When the O_{i}–H_{i} center in α-quartz SiO2 (spin-polarized, total moment 1 μB at charge state 0 and 0 μB at charge state -1, not the lowest-energy structure but a metastable one at charge state 0) is calculated with HISS (remark: one vibration describes it poorly; such values missed their lab check), the Huang Rhys factor (charge 0, from the geometry of charge -1) is 61, the effective phonon energy (charge 0, along the 0/-1 configuration coordinate) is 33 meV, the Huang Rhys factor (charge -1, from the geometry of charge 0) is 68 and the effective phonon energy (charge -1, along the 0/-1 configuration coordinate) is 42 meV.